First-principles data

r²SCAN+rVV10 gives rhombohedral YBiSe2 (R-3m) an intraband plasma frequency for b-axis polarisation of 4.40 eV, a plasma frequency along the c axis of 0.52 eV and a maximum directional plasma frequency ω_p,max of 4.40 eV.

r²SCAN+rVV10 predicts that HgBS (P-3m1) has an intraband plasma frequency for b-axis polarisation of 1.83 eV, a plasma frequency along the c axis of 0.33 eV and a maximum directional plasma frequency ω_p,max of 1.83 eV.

r2SCAN meta-GGA predicts that orthorhombic KTaTe3 (Pnma) has an intraband plasma frequency for b-axis polarisation of 0.48 eV and a plasma frequency along the c axis of 0.17 eV.

r²SCAN+rVV10 gives Ba2BiF2 (I4/mmm) an intraband plasma frequency for b-axis polarisation of 4.64 eV, a plasma frequency along the c axis of 0.06 eV and a maximum directional plasma frequency ω_p,max of 4.64 eV.

r²SCAN+rVV10 predicts that tetragonal yttrium tritelluride (I41/amd) has an intraband plasma frequency for b-axis polarisation of 7.33 eV, a plasma frequency along the c axis of 0.54 eV and a maximum directional plasma frequency ω_p,max of 7.33 eV.

r2SCAN meta-GGA gives monoclinic Na7CN2 (C2/m) an intraband plasma frequency for b-axis polarisation of 4.72 eV.